First-principles data

manganese aluminum boride MAB phase, up-up-down spin configuration; OFR2; magnetization M: 0.13 μ_B/atom